| Formula | System | Functional | Remark | In 3d XPS binding energy shift vs. the mean over In atoms in the defect-free film [eV] |
|---|---|---|---|---|
| amorphous InGaZnO₄ with a low mass density of 4.75 g cm⁻³ | In atom (neighbours O at 2.03, 2.12 and 2.17 Å; H at 1.71 Å; nearest metal Zn at 3.03 Å; 1.71 Å from the defect) at an O vacancy holding two H (charge 0; as two H on metals; the missing O was bonded to 2 In and 1 Zn; nearest metals In at 2.1 Å, In at 2.5 Å, Zn at 2.5 Å, Zn at 2.6 Å and Zn at 3.7 Å) | r2SCAN ΔSCF | not checked against measurements; a learned potential made the glass | 0.24 |